Computed values

Crystal, Space group, System, Method, Remark, Result
gas-phase dissociative ionization e⁻ + TaCl4(NEtMe) → TaCl3(NEtMe)⁺ + Cl + 2 e⁻, -, -, B2GP-PLYP-D3(BJ)//ωB97X-D3(BJ), not checked against measurements, thermochemical threshold at 0 K 10.10 eV
fragmentation of adsorbed SiH₃Cl into adsorbed SiH₂Cl and one hydrogen adatom on the Si-terminated (111) face of C54 TiSi₂ precovered with chlorine at an areal density of 10.3 atoms/nm², -, supercell area of 1.36 nm², RPBE//rev-vdW-DF2, "the surface itself rearranges; the layer rearranges into a lower form than its reference; the layer has a lower arrangement that the search missed; counts from the reactant's rearranged layer; the top may be too high, as its layer is in a higher form than the reactant's; may include a further rebuilding of the surface; the reactant is unbound in this method, so this means little", activation energy from the adsorbed reactant 1.92 eV
ZnO, P6₃mc, "IDB* inversion domain boundary on (101̄0), 3% tensile strain normal to the plane, including the work done against the constant normal stress, periodic repeat of 32 Å", HSE06 on r2SCAN geometries, not checked against measurements, "calculated reference band gap, defect-free bulk 2.454 eV"
AlRu, Pm3̄m, "sheared along [001] on the (110) plane with hydrostatic pressure held at 8 GPa, remaining stresses relaxed, stress and strain referenced to the hydrostatically compressed crystal", r2SCAN meta-GGA, "run without spin, though a magnetic state lies lower at the highest stress", "minimum phonon frequency over q-points commensurate with a small supercell at a shear strain of 14% (excluding acoustic modes at Γ, imaginary given as negative) 2.48 THz; minimum phonon frequency over q-points commensurate with a small supercell at a shear strain of 17.5% (excluding acoustic modes at Γ, imaginary given as negative) 1.39 THz"
Si substituting for Hf in an orthorhombic Hf₀.₅Zr₀.₅O₂ capacitor with W(001) electrodes, -, "1.0 Å from the electrode's outer plane at interface 1, at a site bonded to 6 O, 7.5×10¹³ per cm²", LAK, one site in one model; the defect moves or rebonds away from this site; includes a wider rearrangement of the stack; only its sign was checked against measurements, electron Schottky barrier shift (positive if the effective work function rises) 0.15 eV
reaction Ni(tmeda)Cl2* + H* → Ni(tmeda)Cl* + HCl* on Al/Ni-terminated NiAl(110), -, tmeda: tetramethylethylenediamine, optB88-vdW//rev-vdW-DF2, this method puts whole depositions too far uphill, "reaction energy E_rxn, non-interacting separate adsorbates 0.18 eV"
wurtzite Al0.67Sc0.33N with Ca on 8.33% of the cation sites and O on 8.33% of the anion sites, -, "stress-free, one quasi-random Al28Sc16Ca4N44O4 cell", DFT (PBEsol), not checked against measurements, cell parameter a 3.320 Å; c-axis length 5.003 Å
surface reaction CH₃N(CH₃)CH₂C(CH₂)O* + O* ⟶ CH₃N(CH₃)CHC(CH₂)O* + OH* on the Cu(111) slab, -, -, harmonic transition-state theory on RPBE//rev-vdW-DF2, -, "log₁₀(k_1/s⁻¹), forward step, per site with θ = 1 for each adsorbed reactant, T = 200 °C 8.4; log₁₀(k_1/s⁻¹), forward step, per site with θ = 1 for each adsorbed reactant, T = 300 °C 9.3; log₁₀(k_1/s⁻¹), forward step, per site with θ = 1 for each adsorbed reactant, T = 400 °C 9.9; log10 of the site-normalized backward rate constant in s⁻¹ at unit coverages, 300 °C 5.1"
α-quartz SiO₂, -, "Hf_Si-C_Si associate, charge state 0, C1 symmetry", RPBE at r2SCAN's lattice, the structure may be metastable in r2SCAN, "interatomic distance d_C–O from the defect C, averaged over 3 adjacent O atoms 1.394 Å"
substitutional fluorine impurity (F_O) in low-density (5.24 g cm⁻³) amorphous InGaZnO₄, -, "O site originally coordinated by two Ga (1.86, 1.90 Å) and two Zn (2.03, 2.27 Å), Fermi level at the CBM, relative to ½F₂ and ½O₂", HSE06 hybrid DFT, a learned potential made the glass; not checked against measurements; one site in one model, energy required to form the defect in charge state +1 -0.13 eV
Ta, Im3̄m, "freestanding 0.5 nm thick membrane with (100) surface orientation, made, decomposed using atomic-sphere projections, conduction along [001] at 300 K, film of 3 atomic planes", r2SCAN meta-GGA, -, layer-resolved ballistic conductance fraction (layer 1 from the top) 36.9 %; layer-resolved ballistic conductance fraction (layer 2 from the top) 26.1 %
single Bi atom on freestanding pristine monolayer ZrS₂ in the 1T phase, -, -, rev-vdW-DF2 on r2SCAN+rVV10 geometries, the same calculation in r2SCAN+rVV10 missed its lab check; may not be converged, "depth of the deepest binding site below the free-atom energy (positive if bound) 1.03 eV; energy of the transition state for crossing the sheet, with the free atom as zero 2.24 eV"